DFT results

formula, case, method, remark, result
bare W(110), "reaction [C2H3O2]* + Mo(PhEt)2 → [C2H3O2]Mo(PhEt)* + PhEt (Mo(PhEt)2 = bis(ethylbenzene)molybdenum) at a full inhibitor layer of acetic acid (bound by AcOH → C2H3O2* + ½ H2; 7.4 per nm²), less one molecule per cell,, 1.48 nm² cell", optB88-vdW//r2SCAN+rVV10, not checked against measurements, net reaction energy with reactants and products at infinite separation 2.13 eV
elementary step O2* → 2O* on the Ni(111) surface, -, r2SCAN+rVV10//rev-vdW-DF2, not checked against measurements, "reaction energy relative to isolated adsorbed species, without coadsorbate interactions -3.46 eV"
elementary step SiCl(ads) + H(ads) → HCl(ads) + Si(ads) on Ir(111), -, rev-vdW-DF2, not checked against measurements, "reaction energy relative to isolated adsorbed species, without coadsorbate interactions 1.68 eV"
bare Mo(110) surface, "reaction MoCp2H2 → MoH(C5H5)2* + H* (MoCp2H2 = bis(cyclopentadienyl)dihydridomolybdenum) at a full inhibitor layer of acetic acid (bound by AcOH → C2H3O* + O* + ½ H2; 3.9 per nm²), 1.54 nm² periodic slab model", r2SCAN+rVV10, not checked against measurements; a spectator ligand has slipped on or left its metal, ΔE_rxn (separated reactants → adsorbed products) -0.51 eV
H2O* → OH* + H* on Rh(111) precovered with 9.9 CO/nm², periodic surface cell of 1.01 square nanometres, RPBE//rev-vdW-DF2, not checked against measurements, "reaction energy relative to isolated adsorbed species, without coadsorbate interactions 0.83 eV"
"CH2CHCH2* ⟶ CH2CCH2* + H* at the Si-terminated (011) facet of RhSi (MnP structure type, lattice constants b < a < c)", -, r2SCAN+rVV10//rev-vdW-DF2, not checked against measurements, "reaction energy relative to isolated adsorbed species, without coadsorbate interactions 0.38 eV"
porous OSG low-k dielectric (SiCOH) with Si:CH3 = 3:2 (represented by Si27C18O45H54), "reaction Si-CH3 + HF → Si-F + CH4 of one molecule with one Si-CH3 bond, site selected for a low-lying product state, Si–C distance 1.84 Å, first shell of 3 O and 1 C for the attacked Si, 3 H and 1 Si for the leaving C, Si–C–neighbor angles 109°, 111°, 113°", r2SCAN+rVV10, this method missed its lab check on reaction energies; the glass is a bond-switching model, "reaction energy ΔE (from the isolated molecule and bare glass, byproduct released as gas, negative if favorable) -1.70 eV"
non-crystalline HfO2 with 6.7 surface OH groups per square nanometer, "reaction O-H* + TiCl4 → O-TiCl3* + HCl, 1.19 nm² periodic slab model", r2SCAN+rVV10, not checked against measurements; one patch of a glass that a learned potential made, ΔE_rxn (separated reactants → adsorbed products) -1.71 eV; net reaction energy with reactants and products at infinite separation -1.43 eV; desorption energy of the gaseous by-product 0.29 eV
surface step Al(CH3)2Cl* + CuCl* → Al(CH3)2Cl2* + Cu* on the aluminum-terminated (001) face of θ-CuAl2, -, optB88-vdW//rev-vdW-DF2, this method puts whole depositions too far uphill; the surface itself rearranges, "reaction energy relative to isolated adsorbed species, without coadsorbate interactions -0.05 eV"
elementary step CH3CH2C(C)O* + * → CH3CHC(C)O* + H* on Ru(10-15), -, rev-vdW-DF2, not checked against measurements, "reaction energy relative to isolated adsorbed species, without coadsorbate interactions -0.37 eV"
reaction C2H2* → 2 CH* on Al-terminated γ-TiAl(110), -, rev-vdW-DF2, not checked against measurements, "reaction energy relative to isolated adsorbed species, without coadsorbate interactions -0.46 eV"
the reaction C2H2* → 2 CH* on Al-terminated Al3Ta(110), -, optB88-vdW//rev-vdW-DF2, not checked against measurements, "reaction energy relative to isolated adsorbed species, without coadsorbate interactions 0.04 eV"
reaction O2* → 2 O* on Mo/Si-terminated tetragonal MoSi2(110), -, rev-vdW-DF2, not checked against measurements, "reaction energy relative to isolated adsorbed species, without coadsorbate interactions -4.07 eV"
the reaction CH3CH* → CH3C* + H* on Si-terminated TaSi2(10-12), -, rev-vdW-DF2, not checked against measurements, "reaction energy relative to isolated adsorbed species, without coadsorbate interactions -0.24 eV"
the reaction Hf(NH)Cl3* → HfNCl3* + H* on Hf/N-terminated HfN(100), -, rev-vdW-DF2, this method puts whole depositions too far uphill; the program warned about an electronic state, "reaction energy relative to isolated adsorbed species, without coadsorbate interactions 0.39 eV"
dissociation of adsorbed AlH2I into adsorbed AlH2 and I on the Al/Ir-terminated IrAl(110) surface, -, rev-vdW-DF2, this method puts whole depositions too far uphill; a bond is so stretched that an adsorbate may be little more than its pieces, "reaction energy relative to isolated adsorbed species, without coadsorbate interactions 0.00 eV"
non-crystalline Al2O3 with 7.2 surface OH groups per square nanometer, "reaction [CH3O3S]* + MoCl5 → Cl* + [CH3O3S]MoCl4 at a full inhibitor layer of methanesulfonic acid (bound by MeSO3H + OH* → CH3SO3* + H2O; 3.6 per nm²), 1.11 nm² periodic slab model", r2SCAN+rVV10, not checked against measurements; one patch of a glass that a learned potential made; the slab has a lower form, net reaction energy with reactants and products at infinite separation 0.67 eV
"hydroxylated β-Ga2O3(010), with 5.8 terminal OH and 5.8 bridging OH per nm²", "reaction O-H* + InMe2(dmp) → O-InMe(dmp)* + CH4 (first ligand exchange; dmp = 3-dimethylaminopropyl), 1.37 nm² cell", ωB97M-V//r2SCAN+rVV10, not checked against measurements; other bonds change too, "net reaction energy including product desorption, from separated reactants to separated products -1.66 eV; energy of reaction from isolated reactants to adsorbed products, before any product desorbs -1.92 eV; desorption energy of the gaseous product 0.26 eV"
"cleavage of nitrogen from surface-bound HCN, with CH and N both staying adsorbed, on NiSi2(111) terminated by silicon", -, r2SCAN+rVV10//rev-vdW-DF2, not checked against measurements, "reaction energy relative to isolated adsorbed species, without coadsorbate interactions 1.17 eV"
BPSG dielectric containing three boron and two phosphorus atoms per 14 silicon atoms (represented by Si28B6P4O75), "reaction B-O + H2 → B-H + H-O of one molecule with one B-O bond, at one 1.35 Å bond of the attacked BO3 unit, selected for low transition-state energy, the leaving O bridging 1 B and 1 Si at an angle of 134°", rev-vdW-DF2 on r2SCAN+rVV10 geometries, the same calculation in r2SCAN+rVV10 missed its lab check on reaction energies; the glass is a bond-switching model; the attacked bond doesn't fully break, "reaction energy ΔE referenced to the isolated molecule and the bare glass, negative if favorable 0.54 eV"
AlH(N(CH3)3)* → Al(N(CH3)3)* + H* on the Al/Rh-terminated RhAl(110) surface, -, r2SCAN+rVV10//rev-vdW-DF2, this method puts whole depositions too far uphill, "reaction energy relative to isolated adsorbed species, without coadsorbate interactions -0.21 eV"
"surface reaction SiFCH3_ads → CH3_ads + SiF_ads on Mo3Si(110), Si termination", -, RPBE//rev-vdW-DF2, not checked against measurements, "reaction energy relative to isolated adsorbed species, without coadsorbate interactions 0.17 eV"
the reaction SiHOC(CH3)(CHC(CH3)(O))* → SiOC(CH3)(CHC(CH3)(O))* + H* on Si-terminated IrSi(011) (axes b < a < c), -, RPBE//rev-vdW-DF2, not checked against measurements, "reaction energy relative to isolated adsorbed species, without coadsorbate interactions 0.45 eV"
the reaction CCN* → C2* + N* on Si-terminated C54-TiSi2(111), -, r2SCAN+rVV10//rev-vdW-DF2, not checked against measurements; the surface itself rearranges, "reaction energy relative to isolated adsorbed species, without coadsorbate interactions -0.17 eV"
CHOH* → CH* + OH* on the N-terminated ε-TaN(10-11) surface, -, RPBE//rev-vdW-DF2, not checked against measurements, "reaction energy relative to isolated adsorbed species, without coadsorbate interactions -2.23 eV"
the reaction SiFI2* → SiFI* + I* on Ni-terminated δ-Ni2Si(100) (axes b < a < c), -, r2SCAN+rVV10//rev-vdW-DF2, not checked against measurements; an adsorbate has partly split, "reaction energy relative to isolated adsorbed species, without coadsorbate interactions -0.72 eV"
reaction Ni(Cp)* → Ni(cyclo[CCHCHCHCH])* + H* on Al/Ni-terminated NiAl(110), -, r2SCAN+rVV10//rev-vdW-DF2, this method puts whole depositions too far uphill, "reaction energy relative to isolated adsorbed species, without coadsorbate interactions 1.07 eV"
"Si(111), with one H on each top Si atom", "etch step (*Si)SiH2(OH) + H(g) → *Si• + SiH3(OH)(g) (H• breaking the last Si-Si back bond), 1.15 nm² cell", r2SCAN+rVV10, not checked against measurements, reaction energy ΔE_r (free reactants → free products) -0.95 eV
non-crystalline Ta2O5 with 4.7 surface OH groups per square nanometer, "reaction [C2H5O]* + HfCl4 → Cl* + [C2H5O]HfCl3 at a full inhibitor layer of ethanol (bound by EtOH + OH* → C2H5O* + H2O; 4.7 per nm²), less one molecule per cell,, 1.27 nm² periodic slab model", optB88-vdW//r2SCAN+rVV10, not checked against measurements; one patch of a glass that a learned potential made; the slab has a lower form, ΔE_rxn (separated reactants → adsorbed products) -1.40 eV; net reaction energy with reactants and products at infinite separation 0.10 eV
"amorphous Si2N2O surface terminated with 1.7 NH2, 3.4 OH and 3.4 NH groups per nm²", "reaction N-H* + PH3 → N-PH2* + H2, 1.18 nm² periodic slab model", HSE06-D3(BJ)//r2SCAN+rVV10, not checked against measurements; its edge-sharing tetrahedra may be unusually reactive; one patch of a glass that a learned potential made; the slab has a lower form, ΔE_rxn (separated reactants → adsorbed products) 0.19 eV; net reaction energy with reactants and products at infinite separation 0.28 eV; desorption energy of the gaseous by-product 0.09 eV
"cleavage of hydrogen from surface-bound Si2H6, with SiH3SiH2 and H both staying adsorbed, on NbSi2(10-12) terminated by silicon", -, rev-vdW-DF2, not checked against measurements, "reaction energy relative to isolated adsorbed species, without coadsorbate interactions -1.02 eV"
the reaction AlCl* + H* → Al* + HCl* on Al/Sc-terminated Al3Sc(111), -, RPBE//rev-vdW-DF2, this method puts whole depositions too far uphill, "reaction energy relative to isolated adsorbed species, without coadsorbate interactions 1.85 eV"